Calculated properties

Q: What does a learned potential, quasi-harmonic to first order, on a structure that the potential relaxed and DFT didn't give for PON (space group I4₁/a, No. 88)?
A: The average linear thermal expansion coefficient at 300 K (machine-learning potential) is 8.2 10⁻⁶/K, the mean Grüneisen constant at 300 K using a machine-learned force field is 0.24, the constant-volume temperature derivative of pressure at 300 K from a machine-learned force field is 0.35 MPa/K, the α_a(300 K) from a machine-learned interatomic potential is 2.0 10⁻⁶/K, the linear thermal expansion coefficient along the b axis at 300 K from a machine-learned potential is 2.0 10⁻⁶/K and the linear thermal expansion coefficient α_c at 300 K calculated with a machine learning interatomic potential is 20.8 10⁻⁶/K.

Task: estimate the a learned potential, quasi-harmonic to first order, on a structure that the potential relaxed and DFT didn't result for Rb₈OF₆ (space group Fm-3m, No. 225).
Answer: average linear thermal expansion coefficient at 300 K (machine-learning potential) 32.0 10⁻⁶/K, mean Grüneisen constant at 300 K using a machine-learned force field 1.34, constant-volume temperature derivative of pressure at 300 K from a machine-learned force field 2.22 MPa/K, α_a(300 K) from a machine-learned interatomic potential 32.0 10⁻⁶/K, linear thermal expansion coefficient along the b axis at 300 K from a machine-learned potential 32.0 10⁻⁶/K and linear thermal expansion coefficient α_c at 300 K calculated with a machine learning interatomic potential 32.0 10⁻⁶/K

Q: What does a learned potential, quasi-harmonic to first order, on a structure that the potential relaxed and DFT didn't give for Ti2Cu2B3 (space group Cmcm)?
A: The average linear thermal expansion coefficient at 300 K (machine-learning potential) is 8.5 10⁻⁶/K, the average coefficient of linear thermal expansion between 300 and 1000 K from a machine-learned interatomic potential is 10.0 10⁻⁶/K, the mean Grüneisen constant at 300 K using a machine-learned force field is 1.64, the constant-volume temperature derivative of pressure at 300 K from a machine-learned force field is 4.84 MPa/K, the α_a(300 K) from a machine-learned interatomic potential is 9.1 10⁻⁶/K and the linear thermal expansion coefficient along the b axis at 300 K from a machine-learned potential is 10.4 10⁻⁶/K.

Task: estimate the a learned potential, quasi-harmonic to first order, on a structure that the potential relaxed and DFT didn't result for Be₃SiO₅ (space group P2₁, No. 4).
Answer: average linear thermal expansion coefficient at 300 K (machine-learning potential) 4.4 10⁻⁶/K, average coefficient of linear thermal expansion between 300 and 1000 K from a machine-learned interatomic potential 7.2 10⁻⁶/K, mean Grüneisen constant at 300 K using a machine-learned force field 0.76 and constant-volume temperature derivative of pressure at 300 K from a machine-learned force field 2.05 MPa/K

Task: estimate the a learned potential, quasi-harmonic to first order, on a structure that the potential relaxed and DFT didn't result for Pt4Cu3Sn (space group R-3m).
Answer: average linear thermal expansion coefficient at 300 K (machine-learning potential) 11.0 10⁻⁶/K, average coefficient of linear thermal expansion between 300 and 1000 K from a machine-learned interatomic potential 11.2 10⁻⁶/K, mean Grüneisen constant at 300 K using a machine-learned force field 2.43, constant-volume temperature derivative of pressure at 300 K from a machine-learned force field 6.71 MPa/K, α_a(300 K) from a machine-learned interatomic potential 10.1 10⁻⁶/K and linear thermal expansion coefficient along the b axis at 300 K from a machine-learned potential 10.1 10⁻⁶/K

Task: estimate the a learned potential, quasi-harmonic to first order, on a structure that the potential relaxed and DFT didn't result for Co₆Ti₇B₈ (space group P6/m, No. 175).
Answer: average linear thermal expansion coefficient at 300 K (machine-learning potential) 6.6 10⁻⁶/K, average coefficient of linear thermal expansion between 300 and 1000 K from a machine-learned interatomic potential 8.0 10⁻⁶/K, mean Grüneisen constant at 300 K using a machine-learned force field 1.45, constant-volume temperature derivative of pressure at 300 K from a machine-learned force field 4.50 MPa/K, α_a(300 K) from a machine-learned interatomic potential 5.6 10⁻⁶/K and linear thermal expansion coefficient along the b axis at 300 K from a machine-learned potential 5.6 10⁻⁶/K

Q: What does a learned potential, quasi-harmonic to first order, on a structure that the potential relaxed and DFT didn't give for LaBO3 (space group P21/m)?
A: The average linear thermal expansion coefficient at 300 K (machine-learning potential) is 11.1 10⁻⁶/K, the average coefficient of linear thermal expansion between 300 and 1000 K from a machine-learned interatomic potential is 12.2 10⁻⁶/K, the mean Grüneisen constant at 300 K using a machine-learned force field is 1.57 and the constant-volume temperature derivative of pressure at 300 K from a machine-learned force field is 3.39 MPa/K.

Q: What does a learned potential, quasi-harmonic to first order, on a structure that the potential relaxed and DFT didn't give for InNi₂Mg (space group Fm-3m, No. 225)?
A: The average linear thermal expansion coefficient at 300 K (machine-learning potential) is 15.3 10⁻⁶/K, the average coefficient of linear thermal expansion between 300 and 1000 K from a machine-learned interatomic potential is 16.0 10⁻⁶/K, the mean Grüneisen constant at 300 K using a machine-learned force field is 1.92, the constant-volume temperature derivative of pressure at 300 K from a machine-learned force field is 5.16 MPa/K, the α_a(300 K) from a machine-learned interatomic potential is 15.3 10⁻⁶/K and the linear thermal expansion coefficient along the b axis at 300 K from a machine-learned potential is 15.3 10⁻⁶/K.